According to r2SCAN meta-GGA, Rh5Bi8 (101) in P-1 has an electron work function of 4.2 eV.

According to r2SCAN meta-GGA, the (311) surface of Ti2WRu5B2 in P4/mbm has an electron work function of 4.5 eV.

At the r2SCAN meta-GGA level, LiNiCuSi (110) in F-43m (no spin) shows an electron work function of 4.0 eV.

At the r2SCAN meta-GGA level, the (110) surface of Li2PtGa in F-43m shows an electron work function of 3.8 eV.

At the DFT-LDA level, La5Sc (021) in Cmcm shows an electron work function of 3.2 eV.

At the DFT (PBEsol) level, the (311) surface of Pd6Ga2B in Fm-3m shows an electron work function of 4.7 eV.

At the r2SCAN meta-GGA level, Hf3BN (10-2) in P21/m shows an electron work function of 3.6 eV.

According to r2SCAN meta-GGA, HfIr (010) in Cmcm has an electron work function of 4.2 eV.

According to r2SCAN+rVV10, In5Te6 (10-1) in C2/m has an electron work function of 4.7 eV.

At the r2SCAN meta-GGA level, the (201) surface of PrNi4Ru in Cmmm shows an electron work function of 3.8 eV.

At the r2SCAN meta-GGA level, Rh2As (111) in Fm-3m shows an electron work function of 4.7 eV.

At the r2SCAN meta-GGA level, the (011) surface of Hf2ZrAlN in Cmcm shows an electron work function of 3.7 eV.